{"formula": "cobalt dititanate", "sg": "Cmcm", "case": "ion: Li, by: interstitial, directions: 1", "xc": "r2SCAN+U (on a learned potential's structures, which DFT didn't relax again where its forces were small, with any size correction from that potential's own relaxations)", "interstitial Li migration barrier along the lowest-energy path [eV]": 0.488}
{"formula": "Ca2ZnN2", "sg": "I4/mmm", "case": "ion: Li, by: interstitial, directions: 1", "xc": "r2SCAN (on a learned potential's structures, which DFT didn't relax again where its forces were small, with any size correction from that potential's own relaxations)", "interstitial Li migration barrier along the lowest-energy path [eV]": 0.636}
{"formula": "Mg2ZnO3", "sg": "Immm", "case": "ion: Li, by: interstitial, directions: 1", "xc": "r2SCAN (on a learned potential's structures, which DFT didn't relax again where its forces were small, with any size correction from that potential's own relaxations)", "interstitial Li migration barrier along the lowest-energy path [eV]": 1.099}
{"formula": "spinel nickel germanate", "case": "ion: Li, by: interstitial, directions: 1", "xc": "r2SCAN (on a learned potential's structures, which DFT didn't relax again where its forces were small, with any size correction from that potential's own relaxations)", "interstitial Li migration barrier along the lowest-energy path [eV]": 0.3}